Calculated properties

Formula, Symmetry, Theory, Remark, Energy of mixing from W4S5Te3 and Nb4S5Te3 in the Cm structure [meV/atom]
NbW3S5Te3, Cm, DFT (LDA), doubtful: it includes the strain energy of another functional's geometry, 3.785